AlB3N2P2 (Pmm2, No. 25) / PBE+D3(BJ) / V/N: 12.7 Å3/atom